DFT results

Q: What does PBEsol give for the band of the bend of OH bonded to Hf (mixed with the torsion of OH bonded to Hf; one mode per cell) at the reacting site after the step O-HfBr3* + H2O → O-HfBr2(OH)* + HBr (earlier: HfBr4 binds at O-H and loses Br as HBr) on α-cristobalite SiO2(101) surface with 4.9 single silanol groups per nm² (1.6 nm² cell) (remark: such values missed their lab check in r2SCAN+rVV10; the product may have lower forms; less sure, as it couples to atoms that were held)?
A: The ω_harm is 618 cm⁻¹.